Compound	Symmetry	System	expt.	Method	Remark	Surface energy [J/m2]
CuGe (copper germanide)	P6<sub>3</sub>/mmc, hexagonal	(11-20) facet, thickness t = 11.3 Å	-	mBEEF	doubtful: it includes the strain energy of another functional's geometry	1.0
Ti<sub>4</sub>NbGa<sub>3</sub> intermetallic	I4/mcm, tetragonal	(101) facet, thickness t = 9.0 Å	-	SevenNet-0 (machine-learned potential)	-	1.7
AuCu4	I4/mmm	(101) surface, 10.7 Å film	Cu0.8Au0.2 (alloy): mean surface energy 1.16 J/m² (1123 K)	MS0	doubtful: it includes the strain energy of another functional's geometry	1.5
Ba<sub>2</sub>MgAu<sub>6</sub>Si (barium magnesium gold silicide)	R-3m, rhombohedral	(11-20) facet, thickness t = 6.7 Å	-	DFT (r2SCAN)	-	0.6
HfN (hafnium nitride)	P6<sub>3</sub>/mmc, hexagonal	(10-10) facet, thickness t = 10.8 Å	-	HISS	doubtful: it includes the strain energy of another functional's geometry	2.2
Ta<sub>8</sub>Nb<sub>5</sub> intermetallic	P-1, triclinic	(100) facet, thickness t = 15.7 Å	-	HSE03	doubtful: it includes the strain energy of another functional's geometry	2.6
AgCuAl2S4	I-42m	(100) surface, 8.0 Å film	-	DFT (r2SCAN)	-	1.2
Tl4InBr5	I4/m	(110) surface, 22.0 Å film	-	PET-MAD-S 1.6 (machine-learned potential)	-	0.1
Ru<sub>4</sub>FeGa<sub>5</sub> intermetallic	P4/mmm, tetragonal	(110) facet, thickness t = 8.4 Å	-	DFT (PBEsol)	-	1.8
HfTi<sub>4</sub>N<sub>5</sub> (hafnium titanium nitride)	Immm, orthorhombic	(010) facet, thickness t = 6.4 Å	-	PET-OMat-S (machine-learned potential)	-	1.1
Ta<sub>5</sub>Ni<sub>8</sub> intermetallic	R-3m, rhombohedral	(10-11) facet, thickness t = 8.1 Å	-	r2SCAN+rVV10	-	3.0
Cu2CdGeSSe3	Cm	(010) surface, 12.0 Å film	-	BEEF-vdW	doubtful: it includes the strain energy of another functional's geometry	0.5
W<sub>2</sub>Al<sub>5</sub> intermetallic	P4/mbm, tetragonal	(100) facet, thickness t = 18.2 Å	-	HISS	doubtful: it includes the strain energy of another functional's geometry	2.4
CaNiSi<sub>2</sub> (calcium nickel silicide)	Cmcm, orthorhombic	(001) facet, thickness t = 5.8 Å	-	mBEEF	doubtful: it includes the strain energy of another functional's geometry	1.3
CaLaNiCu	Amm2	(010) surface, 7.9 Å film	-	hybrid DFT (HSE06)	doubtful: it includes the strain energy of another functional's geometry	0.9
OsBiSe (osmium bismuth selenide)	P2<sub>1</sub>/c, monoclinic	(010) facet, thickness t = 12.8 Å	-	rev-vdW-DF2	doubtful: it includes the strain energy of another functional's geometry	1.1
NaNiO<sub>2</sub> (sodium nickel oxide)	Pmmn, orthorhombic	(010) facet, thickness t = 9.0 Å	-	r2SCAN+rVV10	-	0.4
FeGeOS(010) surface	P2<sub>1</sub>2<sub>1</sub>2<sub>1</sub>, orthorhombic	thickness t = 7.2 Å	-	DFT (PBEsol)	-	0.6
Au<sub>3</sub>Ag<sub>3</sub>Ga intermetallic	P6<sub>3</sub>/m, hexagonal	(10-11) facet, thickness t = 7.6 Å	-	DFT (LDA)	doubtful: it includes the strain energy of another functional's geometry	1.4
In<sub>2</sub>Al<sub>3</sub>P<sub>3</sub>As<sub>2</sub>(010) surface	Cm, monoclinic	thickness t = 4.0 Å	-	DFT (r2SCAN)	-	0.6
scheelite LuNbO<sub>4</sub>(001) surface	I4<sub>1</sub>/a, tetragonal	thickness t = 5.4 Å	-	MS1	doubtful: it includes the strain energy of another functional's geometry	0.8
InAl2Sb3	C2	(100) surface, 13.3 Å film	-	DFT (r2SCAN)	-	0.5
Pd<sub>3</sub>Cu intermetallic	P6<sub>3</sub>/mmc, hexagonal	(0001) facet, thickness t = 8.9 Å	-	DFT (PBEsol)	-	1.6
Rh2B	Pnnm	(001) surface, 9.4 Å film	-	DFT (PBEsol)	-	2.9